Computed values

KHg2InS4 in I222; DFT-HSE06; calculated E_g (direct) 2.89 eV; calculated fundamental gap including spin–orbit effects 2.59 eV; calculated spin-orbit-corrected direct band-gap energy 2.89 eV